- Cd4STe4Zn (Cm): vdW-DF mean electron effective mass 0.05 electron masses
- Cd2ZnS2Se (P3m1), at 4.5 GPa: r2SCAN meta-GGA mean electron effective mass 0.15 electron masses
- HgS2TeZn2 (I-4m2), external pressure of 3 GPa: r2SCAN meta-GGA mean electron effective mass 0.12 electron masses
- Al4Ga4S4SeTe3 (P3m1): rev-vdW-DF2 (remark: doubtful) mean electron effective mass 0.19 electron masses
- Cs2InSb (P21/m), uniaxial [010] strain of -0.5%: DFT (PBEsol) (remark: doubtful: the gap is so narrow that the bands may be inverted) mean electron effective mass 0.53 electron masses
- tantala (Ta2O5) (C2/m), under biaxial strain of -0.75% in the (010) plane: r2SCAN meta-GGA (remark: doubtful: it relaxed to a cell whose proportions differ from the given one's by over 8%) mean electron effective mass 0.74 electron masses
- Ge2O7ScY (C2): MS1 mean electron effective mass 0.48 electron masses
- AsBaCdF (P4/nmm), uniaxial [001] strain of +0.75%: r2SCAN meta-GGA mean electron effective mass 0.26 electron masses
- Br2Cl4Cs2S (I4/mmm): HLE16 mean electron effective mass 1.37 electron masses
- CSe2 (P42/mnm), at 3 GPa: rVV10 mean electron effective mass 0.58 electron masses
- BeSe4Zn3 (P-43m), uniaxial [001] strain of -1.5%: DFT (PBEsol) mean electron effective mass 0.13 electron masses
- C16H4Cl4N4 (P-1), under biaxial strain of -0.5% in the (001) plane: r2SCAN+D3(BJ) (remark: doubtful) mean electron effective mass 5.34 electron masses
- 6H-zinc sulphide, uniaxial [11-20] strain of +3%: HSE06 hybrid DFT mean electron effective mass 0.20 electron masses [experiment: unstrained ZnS (phase not stated): electron mass 0.28 m_e (300 K)]
- Ca5P8 (C2/m), under biaxial strain of -1% in the (001) plane: DFT-LDA mean electron effective mass 0.47 electron masses
- Sc3Ga2N5 (I-4m2): DFT (PBEsol) mean electron effective mass 0.81 electron masses
- SrSnZr2O6 (R3), at 16 GPa: r2SCAN meta-GGA mean electron effective mass 0.72 electron masses
- AlCuS2 (R-3m): revTPSS mean electron effective mass 0.39 electron masses [experiment: AlCuS2 (I-42d): electron mass 0.12 m_e (single crystal, exciton reflectivity analysis)]
- LaMg2O6Ta (R-3), uniaxial [11-20] strain of +1%: r2SCAN meta-GGA (remark: doubtful) mean electron effective mass 1.23 electron masses
- CuF6Ge (P-1): DFT (PBEsol) (remark: doubtful: the gap is so narrow that the bands may be inverted) mean electron effective mass 5.21 electron masses
- C6H11NSe5 (P1), at 6 GPa: rVV10 mean electron effective mass 1.02 electron masses
- AlCuF4 (P-43m), external pressure of 4 GPa: DFT-LDA mean electron effective mass 0.51 electron masses
- Pb2S7Zn5 (R3m): r2SCAN meta-GGA mean electron effective mass 1.05 electron masses
- hexagonal zinc telluride (P63mc): GLLB-SC mean electron effective mass 0.10 electron masses [experiment: ZnTe (phase not stated): electron mass 0.122 m_e (3.5 K, cyclotron resonance)]
- La2ScGaO6 (C2/m): r2SCAN meta-GGA mean electron effective mass 1.02 electron masses
- AsBa4BrTe2 (I4/mmm): MS-B86bl mean electron effective mass 0.41 electron masses
- AlCr2O6Sc (R3): DFT (PBEsol) (remark: doubtful) mean electron effective mass 2.33 electron masses
- M-Nb2O5 (I4/mmm): MGGAC mean electron effective mass 0.54 electron masses [experiment: Nb2O5 (α): electron mass 4 m_e (oxygen-deficient, n-type, Seebeck effect)]
- C3FN (P21/m), external pressure of 3 GPa: HLE16 (remark: doubtful) mean electron effective mass 1.98 electron masses
- As2SSe2 (R-3m): HSE06+D3 mean electron effective mass 0.15 electron masses
- W3S2Se2Te2 (P3m1), at 0.5 GPa: rev-vdW-DF2 mean electron effective mass 0.59 electron masses
- BeHg3S4 (P-43m): r2SCAN meta-GGA mean electron effective mass 0.11 electron masses
- stibnite Sb2S3 (Pnma), +1.5% shear strain between [001] and [010]: rev-vdW-DF2 mean electron effective mass 0.44 electron masses